Computed values

formula & symmetry & theory & result \\
\hline
YAu$_{11}$Ga & C2/m & DFT (r2SCAN) & interband ε2 (0.5 eV) 117; interband ε2 (0.75 eV) 59; interband ε2 (1 eV) 42; interband ε2 (1.25 eV) 31; interband ε2 (1.5 eV) 22; interband ε2 (2 eV) 13 \\
SrPd$_{4}$Pt & Cmmm & DFT (r2SCAN) & interband ε2 (3 eV) 9.6; interband ε2 (5 eV) 4.3 \\
TiPd6Sn & P4/mmm & DFT (r2SCAN) & interband ε2 (0.5 eV) 20; interband ε2 (0.75 eV) 40; interband ε2 (1 eV) 56; interband ε2 (1.25 eV) 47; interband ε2 (1.5 eV) 46; interband ε2 (2 eV) 43 \\
Zn$_{3}$GaAl$_{12}$ & P4/mmm & DFT (r2SCAN) & interband ε2 (3 eV) 7.7; interband ε2 (5 eV) 1.4 \\